First-principles data

1. Pd6YCa [Pmma], ion: H, by: interstitial, directions: 1: a learned potential (on structures that it relaxed and DFT didn't) hydrogen interstitial migration energy along the most favorable pathway (machine-learning potential) 0.49 eV